Calculated properties

When a sheet of BAs [P63/mmc] (3 layers) is calculated with r2SCAN, the E_vac − E_VBM is 5.18 eV.
We ran PBEsol on ordered LiZnAs0.5P0.5 [P-4m2] and found that its atomic volume is 16.1 Å³/atom.
When Au3Zn [Pm-3m] is calculated with LDA, the electronic DOS in a window of about ±0.2 eV centered on the Fermi energy is 0.308 states/eV per atom and the average band velocity magnitude at EF is 10.44 10⁵ m/s.
When Al5GaN6 [P31m] is calculated with PBEsol, the minimum optical phonon frequency ω_min at the Γ point (imaginary modes negative) is 202.2 cm^-1, the average ε∞ is 4.743, the zero-frequency electronic refractive index (directional average) is 2.178 and the optical birefringence (extraordinary minus ordinary) is 0.048.
When TiPd2Ag (100) [Pmmn] (9.2 Å thick film) is calculated with EAM (force field), the specific surface energy is 1.32 J/m².
We ran LDA on MnPdGe (10-10) [P-62m] (4.0 Å thick film) and found that its specific surface energy is 1.74 J/m².
When AgTaO3 [R-3c] is calculated with GLLB-SC, the theoretical energy band gap is 4.15 eV.
We ran PET-OMat-S+D3(BJ) (machine-learned potential) on an atomically thin sheet of CdCl2 [R-3m] (3L) and found that its cleavage energy Ecl is 0.20 J/m².
When Mo3SeS5 [Cm] is calculated with PBE+D3(BJ), the a-axis length is 5.494 angstrom, the lattice constant b is 9.515 angstrom, the c lattice constant is 6.321 angstrom, the crystal density is 5.534 g/cm^3, the mean nearest-neighbour (NN) spacing is 2.412 angstrom and the β angle of the conventional unit cell is 106.8 deg.
We ran PET-OMat-S (machine-learned potential) on Ba2ZnAsBi [Ima2] and found that its atomic volume is 35.3 Å³/atom.
When ZrTiO4 [Pmma] is calculated with PBEsol, the a-axis length is 3.893 angstrom, the lattice constant b is 3.879 angstrom, the c lattice constant is 10.15 angstrom, the crystal density is 4.401 g/cm^3, the mean nearest-neighbour (NN) spacing is 1.982 angstrom and the minimum atomic pair distance r_min is 1.938 angstrom. In experiments on ZrTiO4 (orthorhombic, Pbcn), the density is 5.15 g/cm³ (theoretical density from unit cell).
We ran WC on Fe3Sn (0001) [P6_3/mmc] (6.4 Å thick film) and found that its magnetic moment per atom is 1.73 Bohr magnetons per atom.
We ran PBEsol on a (0001) film of Cu (about 14 Å thick, with Co for the outermost Cu) and found that its E_vac − EF is 5.28 eV.
We ran SCAN on W substituting for I in LiIO3 [P3] (1 in 6) (remark: doubtful: it includes the strain energy of another functional's geometry) and found that its substitutional energy is -3.83 eV.
We ran optB88-vdW on TiNiGe2 (100) [Pmn2_1] (5.8 Å thick film) (remark: doubtful: it includes the strain energy of another functional's geometry) and found that its specific surface energy is 1.18 J/m².
When a film with its surfaces parallel to the (0001) planes of VSi2 (ca. 8 Å thick) is calculated with revPBE, the theoretical energy band gap is 0.00 eV.
When VW2 [Fmmm] is calculated with PBEsol, the atomic volume is 14.8 Å³/atom.
When CsFe2SiAs (100) [I4mm] (7.3 Å thick film) is calculated with PBEsol, the mean nearest-neighbour (NN) spacing is 2.545 angstrom, the distance between the top and bottom atomic planes of the slab is 5.800 angstrom and the minimum atomic pair distance r_min is 2.261 angstrom.
We ran PBE on GaNi2Al [Fm-3m] and found that its electronic DOS in a window of about ±0.4 eV centered on the Fermi energy is 0.466 states/eV per atom.
When the (0001) surface of Cu2Al3 [P-3m1] (15.2 Å film) is calculated with PBE, the electronic DOS in a window of about ±0.2 eV centered on the Fermi energy is 0.334 states/eV per atom.
We ran revPBE on the (110) surface of B2 CoAl [Pm-3m] (6.0 Å film) and found that its electronic DOS in a window of about ±0.2 eV centered on the Fermi energy is 0.829 states/eV per atom.
We ran r2SCAN on ordered CdS0.8Se0.2 [Imm2] and found that its a-axis length is 4.195 angstrom, its lattice constant b is 20.99 angstrom, its c lattice constant is 5.930 angstrom, its crystal density is 4.893 g/cm^3, its mean nearest-neighbour (NN) spacing is 2.556 angstrom and its minimum atomic pair distance r_min is 2.545 angstrom.
When Ti-site Er in TiSi2O6 [C2] (substituted fraction x = 1/4) is calculated with PBEsol, the substitutional energy is 2.20 eV.
When an atomically thin sheet of BiSb3Te6 [Cm] (layer number N = 1) is calculated with PBE+D3(BJ), the E_vac − E_VBM is 5.01 eV.